Simulation summary

Ga2TeSe2 (space group I41md), Te vacancy by r2SCAN+rVV10 with HSE06 band edges (remark: further charges may be stable) -> luminescence band width at 300 K for capture of a hole by the defect with charge -1 0.37 eV
GeSb4S7 (space group P21/m), As on Ge's site by r2SCAN+rVV10 with HSE06 band edges -> luminescence band width at 300 K for capture of a hole by the defect with charge -1 0.30 eV
beta-Ca2SiO4 (space group P21/c), O vacancy, site 4e at 0.15 0.17 0.14 by r2SCAN with HSE06 band edges -> luminescence band width at 300 K for capture of a hole by the defect with charge -1 0.68 eV
Hf3TiO8 (space group P-1), Al on Ti's site by DD-RSH-CAM -> photoluminescence linewidth at 300 K for recombination of a conduction-band electron with the defect in charge state 0 0.74 eV
SnTa2O6 (space group C2/c), Ta on Sn's site by r2SCAN with HSE06 band edges (remark: further charges may be stable) -> photoluminescence linewidth at 300 K for recombination of a conduction-band electron with the defect in charge state +3 0.61 eV
rhombohedral Ba₂Mg(BO₃)₂ (space group R3̄m), vacant Ba site by r2SCAN with HSE06 band edges (remark: further charges may be stable) -> photoluminescence linewidth at 300 K for recombination of a conduction-band electron with the defect in charge state -1 0.74 eV
tetragonal AgCuZnSiTe₄ (space group I4̄), P on the Si site by r2SCAN+rVV10 with HSE06 band edges -> photoluminescence linewidth at 300 K for recombination of a conduction-band electron with the defect in charge state +1 0.21 eV
tetragonal CuInGeSe₄ (space group I4̄), N on the Se site by r2SCAN+rVV10 with HSE06 band edges -> photoluminescence linewidth at 300 K for recombination of a conduction-band electron with the defect in charge state 0 0.24 eV
orthorhombic scandium niobate (space group Pnc2), N on the O site, crystallographic site 4c, frac. coords. [0.34, 0.74, 0.57] by r2SCAN with HSE06 band edges (remark: further charges may be stable) -> photoluminescence linewidth at 300 K for recombination of a conduction-band electron with the defect in charge state 0 0.66 eV
rutile germanium dioxide (space group P4₂/mnm), N on the O site by r2SCAN with HSE06 band edges -> luminescence band width at 300 K for capture of a hole by the defect with charge -1 0.67 eV
monoclinic Ba₃In₂P₄ (space group C2/c), In on the Ba site, Wyck. 4e, frac. coords [0, 0.1, 0.25] by r2SCAN+rVV10 with HSE06 band edges (remark: further charges may be stable) -> photoluminescence linewidth at 300 K for recombination of a conduction-band electron with the defect in charge state 0 0.31 eV
layered perovskite BaLa₂In₂O₇, N on the O site, Wyckoff site 8h, x = 0, y = 0.5, z = 0.11 by r2SCAN with HSE06 band edges (remark: further charges may be stable) -> photoluminescence linewidth at 300 K for recombination of a conduction-band electron with the defect in charge state 0 0.62 eV